Calculated properties

bilayer of H-MoSTe (S-Mo-Te from the bottom) with its upper layer shifted 7/12 of the cell's long diagonal from AbA AcA stacking, sites lettered from the bottom, anions in capitals, AbA BaB is at 1/3 by r2SCAN+rVV10 (remark: not checked against measurements; rough, as the gap is nearly or fully closed) => energy relative to AbA BaB stacking 26.20 meV per unit cell, interlayer distance between facing atomic planes 3.437 Å, change in electrostatic potential from the bottom vacuum to the top vacuum 2600.0 mV
bilayer of H-WSeTe (Te-W-Se from the bottom) on H-WSeTe (Se-W-Te from the bottom) with its upper layer shifted 1/6 of the cell's long diagonal from AbA AcA stacking, sites lettered from the bottom, anions in capitals, AbA BaB is at 1/3 by r2SCAN+rVV10 (remark: not checked against measurements) => energy relative to AbA BaB stacking 55.23 meV per unit cell, interlayer distance between facing atomic planes 3.983 Å